First-principles data

formula	space group	case	theory	remark	static dielectric constant	lab value
Ba2ScSbO6	Fm-3m	+2.25% biaxial strain in the (001) plane	PBEsol	-	28.8	unstrained Ba2ScSbO6 (tetragonal): static permittivity 24.3 (at 1 MHz)
cubic BaSrZrPdO6	F-43m	-	LDA	-	26.7	-
monoclinic MgCd2PClI2	Pm	constrained to the MgCd2AsClI2 lattice	r2SCAN	-	8.0	-
rhombohedral NaLi2SbBr6	R-3	constrained to the NaLi2AsBr6 lattice	r2SCAN	-	10.7	-
triclinic TlPS2Se2	P1	-	PBEsol	doubtful	15.5	-
monoclinic In2Sc3N5	C2/m	-	PBEsol	-	45.4	-
cubic Mg4SiGeO8	F-43m	-	r2SCAN	-	7.9	-
triclinic YLu3S8	P1	constrained to the YSc3S8 lattice	PBEsol	-	11.8	-